Computed values

We ran HSE06 hybrid DFT on a substitutional Sn impurity at the Hf site adjacent to an O self-interstitial in monoclinic hafnium oxide [P2$_1$/c, #14] (charge -1, spin 1/2, about C1 symmetry, nucleus: Hf with 8 O at 2.05 to 2.33 Å, 2.18 Å from the atom with the most spin) (remark: this charge is never the stable one; the isotropic part lacks core polarization) and found that its ¹⁷⁷Hf Fermi contact hyperfine interaction is -21.2 MHz and its axial part (A∥ − A$_{iso}$)/2 of the ¹⁷⁷Hf hyperfine tensor is -0.67 MHz.